Simulation summary

formula; symmetry; theory; volume [Å³/atom]
tetragonal Ca2HgNP; P4/mmm; PET-OMAD-S (machine-learned potential); 19